DFT results

At the RPBE on r2SCAN+rVV10 geometries level, the TiN/Al0.67Sc0.33N/TiN stack in short circuit ((0001)-oriented wurtzite film, Ti-terminated (111) electrodes) (8 cation planes thick, ordered alloy with zigzag chains of the rarer cation, rock-salt TiN strained to fit the film, single domain, with 1/3 F added for each outermost cation at its top interface) (remark: not checked against measurements; the electrode is strained by up to 5.6%; an interface reacted) shows a [E(P↑) − E(P↓)]/A of -0.64 J/m^2.
According to PBEsol with a finer k-mesh on r2SCAN+rVV10 geometries, a shorted capacitor of wurtzite Al0.67Sc0.33N (0001) between Mo(110) electrodes (8 cation planes thick, ordered alloy with zigzag chains of the rarer cation, bcc Mo strained to fit the film, abrupt single-domain model, with Hf in place of all the outermost cations at its top interface) (remark: not checked against measurements) has a [E(P↑) − E(P↓)]/A of -1.02 J/m^2.
According to LDA on r2SCAN+rVV10 geometries, a short-circuited CoAl/PbTiO3/CoAl (001) heterostructure with Co-terminated CoAl and with PbTiO3 in the tetragonal P4mm phase (16-cation-plane film, TiO2-terminated at the bottom and PbO-terminated at the top, CoAl (CsCl type) strained to the film in-plane lattice, sharp interfaces, single domain) (remark: not checked against measurements) has a [E(P↑) − E(P↓)]/A of 0.55 J/m^2.
According to PBEsol with a finer k-mesh on r2SCAN+rVV10 geometries, a ferroelectric Pca2_1 Hf0.5Zr0.5O2(001) film sandwiched between Ti-terminated TiN(111) electrodes under short-circuit conditions (8 cation planes thick, ordered alloy, rock-salt TiN strained to fit the film, abrupt single-domain model, polarization counted from cubic fluorite, with Ru in place of the metal of the electrode's first plane at its top interface) (remark: not checked against measurements) has a [E(P↑) − E(P↓)]/A of -1.18 J/m^2.
According to PBEsol on r2SCAN+rVV10 geometries, a short-circuited RhAl/PbZr0.5Ti0.5O3/RhAl (001) heterostructure with Rh-terminated RhAl and with PbZr0.5Ti0.5O3 in the tetragonal P4mm phase (16 cation planes thick, ending in (Zr,Ti)O2 below and PbO above, ordered alloy, CsCl-type RhAl strained to fit the film, abrupt single-domain model) (remark: not checked against measurements; the electrode is strained by up to 5.2%) has a [E(P↑) − E(P↓)]/A of -0.26 J/m^2.
According to r2SCAN+rVV10, a ferroelectric o-phase (Pca21) Hf0.5Zr0.5O2 (001) layer between two grounded Mo (110) contacts (8 cation planes thick, ordered alloy, bcc Mo strained to fit the film, abrupt single-domain model, polarization counted from cubic fluorite, with Mo in place of all the outermost cations and 1 O added for each outermost cation at its top interface) (remark: not checked against measurements; an energy is sensitive to spin) has a [E(P↑) − E(P↓)]/A of -1.09 J/m^2.